{"formula": "monoclinic ZrO2", "case": "Ag incorporated on the Zr sublattice, charge 0, spin 1/2, about C1 symmetry, nucleus: Zr with 7 O at 2.05 to 2.29 Å, 2.12 Å from the atom with the most spin", "xc": "PBEsol on HSE06 geometries", "remark": "a lower, rearranged state exists; the isotropic part is numerically unsure by about 3 MHz; the isotropic part lacks core polarization", "⁹¹Zr isotropic hyperfine coupling constant [MHz]": 8.93}